We ran r2SCAN meta-GGA on Li₂GaScO₄ (I-4, No. 82) and found that its formation energy is -2.62 eV per atom.
We ran r2SCAN+rVV10 on gallium(II) sulfide (Fmm2, No. 42) and found that its formation energy is -0.83 eV per atom. When GaS (P63/mmc) is measured, the formation enthalpy is -196 kJ/mol.
When Mg₂AgGaS₄ (I-42m, No. 121) is calculated with HSE06 hybrid DFT, the formation energy is -1.09 eV per atom.
We ran mBEEF on α-copper gallium oxide and found that its formation energy is -1.51 eV per atom.
When LuHfNbO₆ (P-31c, No. 163) is calculated with SevenNet-0 (machine-learned potential), the formation energy is -3.22 eV per atom.
We ran r2SCAN meta-GGA on CoV (Pm-3m, No. 221) and found that its formation energy is -0.17 eV per atom.
We ran OFR2 on Ti2RhPtAl2 (P-6m2) and found that its formation energy is -0.85 eV per atom.
We ran OFR2 on Mo2RhC (P63/mmc) (remark: doubtful: it includes the strain energy of another functional's geometry) and found that its formation energy is -0.06 eV per atom.
We ran DFT (PBEsol) on Sn₇C₃ (Imm2, No. 44) and found that its formation energy is 0.63 eV per atom.
We ran r2SCAN+SOC on RbIrS2 (P-3m1) and found that its formation energy is -0.85 eV per atom.
We ran HSE06 hybrid DFT on La₂GeCN₄F₂ (C2/m, No. 12) (remark: doubtful: it includes the strain energy of another functional's geometry) and found that its formation energy is -1.43 eV per atom.
We ran PET-OMat-S (machine-learned potential) on Ga3AlSb2As2 (Fmm2) and found that its formation energy is -0.23 eV per atom.
When K₂PbSnCl₆ (R3, No. 146) is calculated with r2SCAN+rVV10+SOC, the formation energy is -1.66 eV per atom.
When RbLiZnS2 (C2/c) is calculated with r2SCAN+D3(BJ)-ATM (remark: doubtful: it includes the strain energy of another functional's geometry), the formation energy is -1.35 eV per atom.
We ran HSE06 hybrid DFT on BaAg₂Ge₃ (P6/mmm, No. 191) and found that its formation energy is -0.16 eV per atom.
We ran r2SCAN+SOC on Sc3In3Sn2GeAl3 (P-1) (remark: doubtful: it includes the strain energy of another functional's geometry) and found that its formation energy is -0.33 eV per atom.